Computed values

| Formula | System | Theory | Remark | Result |
|---|---|---|---|---|
| α-cristobalite SiO₂(101) surface with 2.4 trimethylsiloxy groups/nm² and 2.4 OH/nm² | etch step (*O)Si(CH3)3 + HF(g) + NH3(g) → (*O)SiF(CH3)2 + CH4(g) + NH3(g) (HF replacing CH3, with NH3 as the proton's relay), 1.63 nm² cell | HSE06-D3(BJ)//r2SCAN+rVV10 | not checked against measurements | E_coads of both molecules before reaction (negative if bound) -1.42 eV; energy of reaction between the separated reactants and the separated products -1.71 eV; minimum ΔE_rxn over the sites sampled (separated reactants → separated products) -1.88 eV; energy of the adsorbed products relative to the separated reactants, before desorption -2.37 eV |
| amorphous InGaZnO₄ | O atom (bonded to 1 In, 1 Ga and 2 Zn; 3.33 Å from the defect) at an O vacancy holding one H (charge -1; as H on metal; the missing O was bonded to 2 In, 1 Ga and 1 Zn; nearest metals In at 2.1 Å, Ga at 2.1 Å, Zn at 2.2 Å, In at 2.3 Å and Zn at 3.3 Å) | LAK on r2SCAN geometries | such values missed their lab check; a learned potential made the glass; it may ionize in a larger cell; metals trap two of the electrons, and in HSE06 such forms are almost never as stable as charge +1 | C_Q (e²qQ/h) of ¹⁷O 2.30 MHz |